Computed values

With r2SCAN with spin–orbit coupling, we obtain for intermetallic CaAu₂ (Imma, #74) (remark: not checked against measurements) a Fermi surface area (both spin channels included) of 19.0 Å⁻², a vF (Fermi-surface average) of 8.75 ×10⁵ m/s and a g(EF), electronic density of states per atom at the Fermi level of 0.315 states/(eV atom).